DFT results

Ba-Pd compound BaPd5 (space group P6/mmm, #191) by r²SCAN -> bulk modulus B 111 GPa
Ta-W compound Ta8W (space group I4/mmm, #139) by r2SCAN+rVV10 -> bulk modulus B 218 GPa
Cd4Ta2O9 (cadmium tantalum oxide) (space group Cc, #9) by r²SCAN -> bulk modulus B 150 GPa
ReAlGe (space group P4/nmm) by r²SCAN -> bulk modulus B 206 GPa
perovskite CaRhO3 by r²SCAN -> bulk modulus B 133 GPa
Co-Ir-Zn compound Co12Ir23Zn13 (space group P3m1, #156) by r²SCAN -> bulk modulus B 250 GPa
Ti2TaB4 (titanium tantalum boride) (space group Imm2, #44) by r²SCAN -> bulk modulus B 261 GPa
Cs2 Dy1 Nd1 S2 Se2 (space group Pm, #6) by r2SCAN+rVV10 -> bulk modulus B 43 GPa
Bi3O4F (space group I23) by r²SCAN -> bulk modulus B 45 GPa
ScIrMo2O8 (scandium iridium molybdenum oxide) (space group C2/m, #12) by r2SCAN+U -> bulk modulus B 244 GPa
MgSO3 (space group R-3) by r²SCAN -> bulk modulus B 79 GPa
Al2 As4 Hg1 Si1 (space group I-4, #82) by r2SCAN+rVV10 -> bulk modulus B 75 GPa
HfNb3Se2 (hafnium niobium selenide) (space group Cm, #8) by r2SCAN+rVV10 -> bulk modulus B 100 GPa
MgIn2Te4 (magnesium indium telluride) (space group I-4, #82) by GGA-PBEsol -> bulk modulus B 25 GPa
Pt3Ge2 (platinum germanide) (space group Pnma, #62) by r²SCAN -> bulk modulus B 186 GPa
KZr3N4 (space group R-3m) by r2SCAN+rVV10 -> bulk modulus B 161 GPa